First-principles data

Crystal, Case, Method, Remark, Result
HF adsorbed on AlN(0001) with NH₂ on 3/4 of the top Al atoms and NH₃ on the remaining 1/4, "coverage 1.00 per nm², intact", HSE06-D3//r²SCAN+rVV10, "not checked against measurements; the slab has an unscreened polarization field; at best metastable, as a reacted form is lower in r2SCAN+rVV10", adsorbate binding energy Eb (more negative = stronger binding) -0.41 eV
"SO₂ adsorbed on Si(100)-(2×1) with one OH and one H per dimer, all OH on the same side of the row", "coverage 0.85 per nm², intact", HSE06-D3//r²SCAN+rVV10, "not checked against measurements; at best metastable, as a reacted form is lower in r2SCAN+rVV10", adsorbate binding energy Eb (more negative = stronger binding) -0.54 eV
Rh(MeCp)(chd) adsorbed on Rh(211), "chd: 1,3-cyclohexadiene", optB88-vdW//rev-vdW-DF2, the same calculation in rev-vdW-DF2 missed its lab check, adsorption energy ΔE_ads (exothermic negative) -3.07 eV; formation energy w.r.t. Rh(s) + CH₄(g) + H₂(g) 10.02 eV
"CH₄ on defective single-layer MoS₂ (unsupported), with 1 in 16 S sites of the top S layer vacant", "coverage 0.72 per nm², intact", HSE06-D3//r²SCAN+rVV10, not checked against measurements, adsorbate binding energy Eb (more negative = stronger binding) -0.24 eV
ClF₃ on chlorinated r-TiO₂(110) with terminal and bridging Cl densities of 2.6 and 2.6 nm⁻², "coverage 0.87 per nm², intact", r²SCAN+rVV10, "not checked against measurements; depends on the slab's thickness; at best metastable, as a reacted form is lower in r2SCAN+rVV10", adsorbate binding energy Eb (more negative = stronger binding) -1.15 eV
"MeNH2 adsorbed on Ru(0001), with a full layer of H in fcc hollows", "coverage 0.99 per nm², intact", RPBE, not checked against measurements, adsorbate binding energy Eb (more negative = stronger binding) -0.01 eV
N₂H₄ adsorbed on the fluorinated m-HfO₂(1̄11) surface with a surface F density of 18.3 nm⁻², "coverage 0.76 per nm², intact", rev-vdW-DF2//r²SCAN+rVV10, "not checked against measurements; the surface is metastable, as it has a lower form; a bond of the surface opens", adsorbate binding energy Eb (more negative = stronger binding) -1.48 eV
"trisilylamine adsorbed on Mo(110), with half a layer of O in threefold hollows (2×1)", "coverage 0.89 per nm², intact", rev-vdW-DF2, "not checked against measurements; at best metastable, as a reacted form is lower in r2SCAN+rVV10", adsorbate binding energy Eb (more negative = stronger binding) -0.91 eV
"1,2,4-triazole adsorbed on bare Cu2O(111)", "coverage 0.81 per nm², intact", r²SCAN+rVV10, -, adsorbate binding energy Eb (more negative = stronger binding) -1.94 eV
TiCl₄ on hydroxylated wurtzite ZnO(0001) (5.6 bridging OH/nm²), "coverage 0.92 per nm², intact", HSE06-D3//r²SCAN+rVV10, not checked against measurements; the slab has an unscreened polarization field; a bond of the surface opens, adsorbate binding energy Eb (more negative = stronger binding) -4.14 eV
"adsorbed InCl₃ on the hydroxylated (1̄11) surface of monoclinic ZrO₂, with 4.5 bridging OH groups per nm²", "coverage 0.75 per nm², intact", r²SCAN+rVV10, "not checked against measurements; counts from the monomer, though the vapour can be largely dimers; a bond of the surface opens", adsorbate binding energy Eb (more negative = stronger binding) -3.12 eV
CH₂CHCCH on the Al-terminated (001) surface of θ-phase CuAl₂, -, r²SCAN+rVV10//rev-vdW-DF2, the same calculation in rev-vdW-DF2 missed its lab check, "adsorption energy ΔE_ads (exothermic negative) -2.81 eV; E_f (vs. CH₄(g), H₂(g)) 4.82 eV"